DFT-PBEsol run on scandium bismuth aluminum oxide ScBiAl₂O₆ [P-3m1] finished: mh* (harmonic average over directions) = 1.264 m_e